Simulation summary

Calculations on Cl substituting for C adjacent to vanadium substituting for Si in 4H-silicon carbide (4H polytype, charge 0, spin 1, on the quasi-cubic site of C and the quasi-cubic site of Si, about Cs symmetry, nucleus: Si with 4 C at 1.85 to 1.93 Å, 2.7 Å from the atom with the most spin) with HSE06 (remark: the isotropic part lacks core polarization) yield an isotropic HFCC of ²⁹Si of -16.7 MHz and an anisotropic part b of the silicon-29 hyperfine interaction (where A∥ = a + 2b) of -0.71 MHz. With r²SCAN on HSE06 geometries, we obtain for a Bi-vacancy complex in c-silicon (charge +1, spin 1, about Cs symmetry, nucleus: Si with 4 Si at 2.35 to 2.36 Å, 3.82 Å from the atom with the most spin, mean of 4 alike) (remark: the ground state is unsure; the isotropic part lacks core polarization) an isotropic HFCC of ²⁹Si of -11.6 MHz and an anisotropic part b of the silicon-29 hyperfine interaction (where A∥ = a + 2b) of -2.01 MHz.